Simulation summary

DFT-PBEsol predicts that Mg2Zn2S3Se (P3m1) (+0.8% biaxial strain in the (0001) plane) has a low-frequency dielectric constant of 8.3.

r2SCAN+rVV10 gives SrSnBr4 (P4/nmm) (at 4 GPa) an electron band mass of 0.48 m_e.